First-principles data

W(110) with a half monolayer of threefold-hollow O in a (2×1) cell, compared with amorphous SiO2 at 4.1 OH nm⁻², initial uptake of tricarbonyl(trimethylenemethane)ruthenium with no inhibitor, precursor partial pressure 10 Pa; transition-state theory on optB88-vdW//r²SCAN+rVV10 (no better than guessing on published processes) (remark: r2SCAN+rVV10 missed its lab check on sticking probabilities; first steps on ideal surfaces, not a film's selectivity; one patch of a glass that a learned potential made; the limits are for a further step that takes 1 s or no time; the reference surface relaxed to a lower form; the slab has a lower form; this approach missed its lab check on selectivity; uptake on O-covered W is rough); lower limit of log10 of the uptake rate on O-covered W over that on SiO2 at 150 °C -1.8; lower limit of log10 of the uptake rate on O-covered W over that on SiO2 at 250 °C -1.5; lower limit of log10 of the uptake rate on O-covered W over that on SiO2 at 350 °C -1.1; upper limit of the log₁₀ uptake-rate ratio, O-covered W to SiO2, at 150 °C 4.2; upper limit of the log₁₀ uptake-rate ratio, O-covered W to SiO2, at 250 °C 5.4; upper limit of the log₁₀ uptake-rate ratio, O-covered W to SiO2, at 350 °C 6.5